According to rev-vdW-DF2, the band of the Si-H stretch of SiH bonded to two Cl and Ge (one mode per cell) at the reacting site after the step SiH2Cl2(g) → SiHCl2* + H* (at the two atoms of one dimer (bare Si and bare Ge)) on clean Si(001)-2×1 (2.4 nm² cell) (remark: the product may have lower forms) has a harmonic wavenumber of 2130 cm-1.
According to rev-vdW-DF2, the band of the Mo-O stretch of O bonded to Mo and Si (mixed with the Si-O stretch of O bonded to Mo and Si; one mode per cell) at the reacting site before the step O-MoCl4* + H2O → O-MoCl3(OH)* + HCl (earlier: MoCl5 binds at O-H and loses Cl as HCl) on (101) surface of α-cristobalite SiO2 with 4.9 Q³ silanols/nm² (1.6 nm² supercell) (remark: such values missed their lab check in r2SCAN+rVV10) has a harmonic wavenumber of 928 cm-1.